Calculated properties

r2SCAN ΔSCF on r2SCAN+rVV10 geometries gives a C atom (bonded to O and Mo; one of 6 alike) of intact adsorbed Mo(CO)6 on hydroxylated monoclinic HfO<sub>2</sub>(-111) slab carrying 2.3 terminal OH groups, 2.3 bridging OH groups and 2.3 H<sub>2</sub>O molecules per square nanometer of surface (coverage 0.76 per nm²) (remark: its lab check passed, but had no case like this; less sure, as electrons probably drifted into a level that the hole pulls down) a BE(C 1s) relative to E<sub>vac</sub> of the surface prior to adsorption (single-line experimental calibration) of 292.94 eV.
r2SCAN ΔSCF on r2SCAN+rVV10 geometries predicts that a C atom (in a molecule with no bond to the surface; bonded to H, N and 2 C; one of 2 alike) of intact adsorbed SiH3(NiPr2) on a-Al<sub>2</sub>O<sub>3</sub> with OH coverage of 7.2 nm⁻² (coverage 0.90 per nm²) (remark: its lab check passed, but had no case like this; one small patch, and a learned potential made the glass; the surface is metastable, as it has a lower form) has a BE(C 1s) relative to E<sub>vac</sub> of the surface prior to adsorption (single-line experimental calibration) of 290.91 eV.